According to GFN1-xTB (tight binding), As5In6N [P31m] (biaxial ε∥ = -2.4%, (0001) plane) has a strain energy per atom of 8.406 meV/atom and an avg. in-plane stress (+ = tension) of -2.208 GPa.

At the PBE+D3(BJ) level, Al4S2SeTe [P3m1] (biaxial ε∥ = +1%, (0001) plane) (remark: without LO-TO splitting) shows an ω_max(Γ) of 463 cm-1.

According to PET-OMAD-S (machine-learned potential), Cd5S3Se2 [Cm] (-1.5% biaxial strain in the (001) plane) has a volume per atom of 25.7 Å^3/atom.

At the LDA level, BeCd2 [Amm2] shows an electronic DOS in a window of about ±0.2 eV centered on the Fermi energy of 0.224 states/eV per atom.